Calculated properties

According to PET-OMat-S+D3(BJ) (machine-learned potential), GeHf3Sn2N8 (space group Pm, #6) has a highest zone-centre vibration of the computed cell of 832.5 cm⁻¹.
According to RPBE, a 2D sheet of ZrSe2 (zirconium(IV) selenide) has a highest zone-centre vibration of the computed cell of 244.4 cm⁻¹.